Calculated properties

compound; symmetry; functional; result
Na4CuF5; R-3m, no. 166; r2SCAN+rVV10; "ρ 3.30 g cm⁻³; decomposition energy (negative if stable) 47 meV per atom; atomisation energy per atom 3.94 eV/atom"
CuMg4O5; C2/m, no. 12; r2SCAN+rVV10; "ρ 4.30 g cm⁻³; decomposition energy (negative if stable) 31 meV per atom; atomisation energy per atom 5.11 eV/atom"
IrTeCl; Pmmn, no. 59; r2SCAN+D4; "ρ 8.32 g cm⁻³; total DOS at the Fermi energy 0.055 per eV per atom"
SrCdTl; Pnma, no. 62; r²SCAN; "ρ 7.52 g cm⁻³; decomposition energy (negative if stable) -27 meV per atom; atomisation energy per atom 2.09 eV/atom; total DOS at the Fermi energy 0.43 per eV per atom"